Simulation summary

| formula | space group | case | method | remark | result |
|---|---|---|---|---|---|
| InGa3Se3S | - | atomically thin sheet | r2SCAN | - | ionization potential 6.14 eV |
| NaRhSe2 | R-3m | neutral Se-on-Rh antisite, 28-atom cell, from the pure elements | PBEsol | - | ΔE_f 1.84 eV |
| monoclinic K2C4N4IBr | C2/m, #12 | - | r2SCAN | - | conduction-band effective mass 1.39 mₑ |
| Ga4Al2PSb4As | P1 | - | PBEsol | - | harmonic average of the effective mass of holes over crystal directions 0.116 mₑ; mixing enthalpy with respect to R3 Ga4Al2PAs5 and R3 Ga4Al2PSb5 0.881 meV per atom |
| orthorhombic BaMgH4 | Cmcm, #63 | Ga at the Mg position, 1 in 8 | mBEEF | doubtful: it includes the strain energy of another functional's geometry | energy of substitution 2.54 eV |
| NbVAu | Cmmm | - | HSE12 | - | shear sound speed (polycrystalline) 2.427 km/s; elastic-constant Debye temperature T_D 322.2 K |
| tetragonal LiCu2TaSe4 | P-42m, #111 | W at the Ta position, 1 in 4 | vdW-DF-C09 | doubtful: it includes the strain energy of another functional's geometry | energy of substitution 2.50 eV |
| tetragonal Ag3SiTe4 | I-42m, #121 | Ga at the Si position, 1 in 5 | PBEsol | - | DOS within ~0.4 eV of E_F 0.481 states/eV per atom |
| BaSrAu4 | - | (100) film, about 7 Å thick ({11-20} on the underlying hexagonal axes), with Ni for the outermost Au | PBEsol | - | vacuum work function 3.33 eV |
| Pb2Sn2HgS5 | Cm | (010) surface, 6.2 Å film | HISS+SOC | doubtful: it includes the strain energy of another functional's geometry | surface formation energy 0.25 J/m2 |
| B2 TaRu | Pm-3m | - | r2SCAN | - | DOS within ~0.4 eV of E_F 1.314 states/eV per atom |
| trigonal Pd2Te3 | P-3m1, #164 | - | PBEsol | - | DOS within ~0.2 eV of E_F 0.524 states/eV per atom |
| orthorhombic Ag7Zn2Ga2(010) slab | Imm2, #44 | 11.7 Å film | r2SCAN | - | DOS within ~0.2 eV of E_F 0.279 states/eV per atom |
| hexagonal Y4InSnC2 | P-6m2, #187 | - | r2SCAN | - | a-axis lattice constant 3.624 Å; c-axis lattice parameter 15.99 Å |
| monoclinic In5Ga3Te2Se6 | Cm, #8 | - | rVV10 | - | lowest q = 0 optical phonon frequency ν_opt (minus sign if imaginary) 31.59 1/cm |
| tetragonal CuAuO2 | I4122, #98 | Ge at the Au position, 1 in 8 | HSE06 | doubtful: a missing or small moment may come from starting with too little spin, or none | DOS within ~0.4 eV of E_F 0.281 states/eV per atom |
| tetragonal Li4Tl2ICl5 | I-42m, #121 | - | r2SCAN | - | volume 25.0 A^3/atom |
| RaAgPoF | P4/nmm | (100) surface, 9.4 Å film | HSE06 | - | ionization potential 3.94 eV |
| rhombohedral Li2CaMgCl6 | R3, #146 | Zn at the Mg position, 1 in 4 | PBEsol+D3(BJ) | - | calculated largest spacing between adjacent energy levels near the Fermi level 4.738 eV; calculated electronic gap between occupied and empty levels 4.738 eV |
| tetragonal ScRh2Ni | P4/mmm, #123 | Ir at the Rh position, 1 in 16 | SCAN+rVV10 | - | DOS within ~0.4 eV of E_F 0.967 states/eV per atom |
| Ti2CuAl3 | R-3m | - | HSE06 | - | DOS within ~0.4 eV of E_F 0.612 states/eV per atom |
| trigonal ScRu3Sn2 | P-3m1, #164 | neutral Sc on the Sn site (site 1 of 3), 36-atom cell | PBEsol | - | DOS within ~0.4 eV of E_F 0.586 states/eV per atom |
| Zr2TiNi | P4mm | (110) surface, 8.7 Å film | r2SCAN | - | DOS within ~0.2 eV of E_F 1.000 states/eV per atom |
| tetragonal Cs2MgSnTe4 | I-42m, #121 | - | N12-SX | - | conduction-band effective mass 0.52 mₑ |